{"compound": "zinc-blende magnesium telluride", "system": "P replacing Mg, substituted fraction x = 1/16", "method": "PBEsol+SOC", "total spin magnetic moment of the cell [μ_B]": 0.993, "largest atomic spin magnetic moment [μ_B]": 0.266, "maximum absolute local orbital moment [μ_B]": 0.001}
{"compound": "Ge4SeTe3", "space_group": "P2/c", "system": "(110) facet, 10.4 Å thick", "method": "HSEsol", "remark": "doubtful: the cells may differ in a second way, such as a distortion that only some of them made, so their differences needn't come from the stated change", "ionization potential (IP) [eV]": 4.79}
{"compound": "TaCo2Al5", "space_group": "P2/m", "method": "HSE", "DOS within ~0.4 eV of EF [states/eV per atom]": 0.341}
{"compound": "MoN", "space_group": "P63/mmc", "system": "neutral Mo vacancy (site 2 of 2), 32-atom cell, N-rich", "method": "PET-OMat-S (machine-learned potential)", "defect formation energy [eV]": -0.94}
{"compound": "V2Au", "space_group": "C2/m", "system": "(001) facet, 11.8 Å thick", "method": "GAM", "remark": "doubtful: it includes the strain energy of another functional's geometry", "surface formation energy [J/m^2]": 1.47}
{"compound": "CrCoP", "space_group": "Pnma", "method": "vdW-DF-C09", "magnetization M [μB/atom]": 0.45}
{"compound": "InGa6As6Sb", "space_group": "Cm", "system": "neutral In-on-Ga antisite (site 1 of 6), relative to the pure elements, supercell of 42 atoms", "method": "DFT-LDA", "remark": "doubtful: it includes the strain energy of another functional's geometry", "defect formation energy [eV]": 0.43}
{"compound": "lutetium pyrosilicate", "space_group": "C2/m", "system": "Sn replacing Lu, substituted fraction x = 1/6", "method": "r²SCAN+D3(BJ)", "total spin magnetic moment of the cell [μ_B]": 1, "largest atomic spin magnetic moment [μ_B]": 0.244}
{"compound": "ScAg3Al2", "space_group": "P63/mmc", "system": "Nb replacing Sc, substituted fraction x = 1/6", "method": "r²SCAN", "lattice parameter along the a axis [angstrom]": 4.496, "lattice parameter c [angstrom]": 11.94, "mean dopant-site bond length (CN = 14) [angstrom]": 3.001, "volumetric strain based on volume per atom [%]": -0.783}
{"compound": "ScGe2TaO8", "space_group": "I-4m2", "method": "r²SCAN+rVV10", "calculated widest gap in the density of states around EF [eV]": 4.374, "calculated energy separation between the highest filled and lowest empty states [eV]": 4.374}
{"compound": "Ir2CoAl", "system": "thin (11-20)-oriented layer, thickness: approx. 8 Å", "method": "r²SCAN", "magnetization M [μB/atom]": 0.50}
{"compound": "HfTa2Nb3N6", "space_group": "P-6m2", "method": "r²SCAN+D3(BJ)", "DOS within ~0.4 eV of EF [states/eV per atom]": 0.210}
{"compound": "CuInO3", "space_group": "R3m", "system": "(11-20) surface, 8.5 Å film", "method": "HSE", "remark": "doubtful: it includes the strain energy of another functional's geometry", "surface formation energy [J/m^2]": 0.63}
{"compound": "CsHgFCl2", "space_group": "P21/m", "system": "(010) surface, 11.2 Å film", "method": "sX-LDA", "electron affinity (EA) [eV]": 3.48}
{"compound": "RbCdBiBr2Cl4", "space_group": "C2", "method": "DD-r²SCANH", "calculated Eg [eV]": 6.07}
{"compound": "Y7Sc7TeSe13", "space_group": "R3", "method": "r²SCAN", "lattice parameter along the a axis [angstrom]": 10.56, "lattice parameter c [angstrom]": 19.55}
{"compound": "magnesium sulfate", "space_group": "I-4", "system": "(100) facet, 10.4 Å thick", "method": "r²SCAN", "surface formation energy [J/m^2]": 0.48}
{"compound": "CaLaSe2", "space_group": "I41/amd", "system": "(001) facet, 17.8 Å thick", "method": "HSE", "remark": "doubtful", "work function [eV]": 2.18}
{"compound": "SnGeBi2Se5", "space_group": "Cm", "system": "(010) facet, 8.7 Å thick", "method": "HSE", "ionization potential (IP) [eV]": 4.97}
{"compound": "Cu3Au-type PtCu3", "system": "Ru replacing Pt, substituted fraction x = 1/8", "method": "r²SCAN", "lattice parameter along the a axis [angstrom]": 3.681, "mean dopant-site bond length (CN = 12) [angstrom]": 2.591, "volumetric strain based on volume per atom [%]": -0.207}
{"compound": "Sn5HgSe6", "space_group": "C2/m", "system": "(010) facet, 12.5 Å thick", "method": "GGA-PBEsol", "average nearest-neighbor distance [angstrom]": 2.727, "film thickness measured between the outermost atomic centers [angstrom]": 10.67, "shortest interatomic distance [angstrom]": 2.522}
{"compound": "Ir3Rh2", "space_group": "I4/mmm", "method": "OFR2", "DOS within ~0.2 eV of EF [states/eV per atom]": 1.076}
{"compound": "IrB", "space_group": "P-6m2", "system": "(11-20) surface, 7.5 Å film", "method": "optB86b-vdW", "DOS within ~0.2 eV of EF [states/eV per atom]": 0.481}
{"compound": "CoNi2", "space_group": "Immm", "system": "(001) facet, 11.0 Å thick", "method": "HISS", "remark": "doubtful: it includes the strain energy of another functional's geometry", "surface formation energy [J/m^2]": 1.59}
{"compound": "Zr2CuAl5", "space_group": "Pbam", "system": "Hf replacing Zr, substituted fraction x = 1/8", "method": "r²SCAN+SOC", "substitutional energy [eV]": 0.35}
{"compound": "tin disulfide", "space_group": "R-3m", "system": "Ge replacing Sn (site 1 of 2), substituted fraction x = 1/12", "method": "DD-r²SCANH", "calculated widest gap in the density of states around EF [eV]": 2.248, "calculated energy separation between the highest filled and lowest empty states [eV]": 2.248, "observed": "undoped SnS2 (berndtite, P-3m1): band gap = 2.1 eV"}
{"compound": "GeSi5", "space_group": "P2", "system": "neutral Ge vacancy defect, 48 atoms per supercell", "method": "HSE", "calculated energy separation between the highest filled and lowest empty states [eV]": 0.077}
{"compound": "MoCoNi2", "space_group": "I4/mmm", "system": "(100) facet, 3.5 Å thick", "method": "r²SCAN", "average nearest-neighbor distance [angstrom]": 2.340, "film thickness measured between the outermost atomic centers [angstrom]": 1.657, "shortest interatomic distance [angstrom]": 2.271}
{"compound": "ScAl2CNO", "space_group": "R-3m", "system": "Lu replacing Sc (next to 6 C), substituted fraction x = 1/6", "method": "PBE0", "calculated widest gap in the density of states around EF [eV]": 1.647, "calculated energy separation between the highest filled and lowest empty states [eV]": 1.647}
{"compound": "MnAg3Pt5", "space_group": "Imm2", "method": "GGA-PBEsol", "DOS within ~0.4 eV of EF [states/eV per atom]": 0.810, "spin polarization P close to the Fermi level [%]": 10.90, "largest atomic spin magnetic moment [μ_B]": 3.772, "excess enthalpy over a mechanical mixture of I4/mmm MnPt8 and I4/mmm MnAg8 [meV atom⁻¹]": 35.02}
{"compound": "Nb2In5", "space_group": "P4/mbm", "system": "(100) facet, 5.0 Å thick", "method": "r²SCAN", "surface formation energy [J/m^2]": 1.17}
{"compound": "Cd3SSe2", "space_group": "Cc", "system": "(010) surface, 12.7 Å film", "method": "GGA-PBEsol", "surface formation energy [J/m^2]": 0.38}